Within PET-MAD-S 1.6 (machine-learned potential), Al2NP [P-4m2, #115] (using the Ga2NP cell parameters) is found to have a bulk modulus of 113 GPa.
face-centered cubic Rh was studied in DFT (PBE) (remark: doubtful), where its bulk modulus equals 258 GPa. When it is measured, the bulk modulus is 270.4 GPa (300 K).
Within DFT (PBEsol), antiperovskite Sc3InC [Pm-3m] is found to have a bulk modulus of 106 GPa.
Within r2SCAN meta-GGA, SnGe [P63mc, #186] is found to have a bulk modulus of 55 GPa.
SiWO4 [Cmmm, #65] was studied in DFT (PBEsol), where its bulk modulus equals 306 GPa.
Within DFT (PBEsol), BaTaO3 [Pm-3m, #221] is found to have a bulk modulus of 196 GPa.
Within SevenNet-0 (machine-learned potential), La2PbTiO6 [R-3, #148] is found to have a bulk modulus of 97 GPa.
Nb4CN3 [Pm-3m, #221] was studied in DFT (PBEsol), where its bulk modulus equals 332 GPa.
Within PET-OMAD-S (machine-learned potential), ZrHf2N4 [R3m, #160] is found to have a bulk modulus of 213 GPa.
KLiHfN2 [P-4m2, #115] was studied in PET-OMat-S (machine-learned potential), where its bulk modulus equals 59 GPa.
Within DFT (PBEsol), GeSi5 [I-4m2, #119] is found to have a bulk modulus of 90 GPa.
Within PET-MAD-S 1.6 (machine-learned potential), PbSiC2 [P3m1, #156] is found to have a bulk modulus of 146 GPa.